DFT results

## Pd2 V1 W1 in Cmmm
HISS+SOC results
N(E) within ~0.2 eV of EF: 0.384 states/eV per atom
mean Fermi speed: 5.208 10⁵ m/s

## Co1 In2 Ir3 Zr2 in C222, under biaxial strain of +2% in the (010) plane
r2SCAN+rVV10 results
N(E) within ~0.2 eV of EF: 0.370 states/eV per atom
strain energy per atom: 10.08 meV atom⁻¹
mean in-plane stress σ∥ (positive = tensile): 4.397 GPa

## HfFeGa5 in P4/mmm, -1.2% uniaxial strain along [100]
MS-B86bl results
N(E) within ~0.2 eV of EF: 0.365 states/eV per atom
strain energy per atom: 1.164 meV atom⁻¹
axial stress under uniaxial loading (tensile positive): -2.162 GPa

## Hf1 N1 Y1 Zr2 in P4/mmm
MS2 results
N(E) within ~0.2 eV of EF: 1.000 states/eV per atom

## anti-ThCr2Si2-type La2BiO2
DFT-r2SCAN results
N(E) within ~0.2 eV of EF: 0.153 states/eV per atom

## In1 Mg1 Pd1 Sn1 in P3m1
DFT-r2SCAN results
N(E) within ~0.2 eV of EF: 0.338 states/eV per atom
mean Fermi speed: 8.614 10⁵ m/s
direction-averaged ωp: 5.647 eV
ab-plane unscreened plasma frequency: 5.955 eV
Drude plasma frequency for light polarized along c: 4.972 eV
direction-averaged resistivity scaling figure of merit (ρ0λ): 14.76 10⁻¹⁶ Ω m²

## Cu5 Sn1 in R32, fixed Cu5Ge cell
DFT-PBEsol results
N(E) within ~0.2 eV of EF: 0.262 states/eV per atom
direction-averaged ωp: 6.985 eV
ab-plane unscreened plasma frequency: 7.090 eV
Drude plasma frequency for light polarized along c: 6.771 eV
direction-averaged resistivity scaling figure of merit (ρ0λ): 9.557 10⁻¹⁶ Ω m²
ρλ perpendicular to the c-axis: 8.912 10⁻¹⁶ Ω m²

## Sr2LaCu in P4mm, on the lattice of Ca2LaCu
DFT-HSE06 results
N(E) within ~0.2 eV of EF: 1.004 states/eV per atom
mean Fermi speed: 2.427 10⁵ m/s

## Al1 Cu6 Mg1 in Fm-3m
mBEEF results
N(E) within ~0.2 eV of EF: 0.289 states/eV per atom

## C1 Ca2 Ge2 Os2 in C2/m
r2SCAN+SOC results
N(E) within ~0.2 eV of EF: 0.332 states/eV per atom

## VTe2 in P-3m1
DFT (LDA) results
N(E) within ~0.2 eV of EF: 0.848 states/eV per atom
mean Fermi speed: 3.038 10⁵ m/s
maximum local spin moment: 0.000 Bohr magnetons
DOS spin polarization near EF: 34.33 %

## LaScNi2Sn2 in P-3m1, +2.25% shear strain between [11-20] and [0001]
DFT-HSE06 results
N(E) within ~0.2 eV of EF: 0.317 states/eV per atom
strain energy per atom: 1.556 meV atom⁻¹
shear component of the stress tensor: 1.078 GPa

## Fe1 Ir2 Rh1 in I-4m2, at a pressure of 2 GPa
DFT-r2SCAN results
N(E) within ~0.2 eV of EF: 0.700 states/eV per atom
mean Fermi speed: 4.025 10⁵ m/s
DOS spin polarization near EF: 7.08 %
maximum local spin moment: 3.246 Bohr magnetons

## Ag1 Cu2 Zn4 in I4/mmm
WC results
N(E) within ~0.2 eV of EF: 0.218 states/eV per atom

## Al1 C1 W2 in P63/mmc, under biaxial strain of -0.75% in the (10-10) plane
mBEEF results
N(E) within ~0.2 eV of EF: 0.556 states/eV per atom
strain energy per atom: 1.912 meV atom⁻¹
mean in-plane stress σ∥ (positive = tensile): -3.350 GPa

## Ag1 Pd2 Zn1 in Fm-3m, at a pressure of 8 GPa
DFT-HSE06 results
N(E) within ~0.2 eV of EF: 0.123 states/eV per atom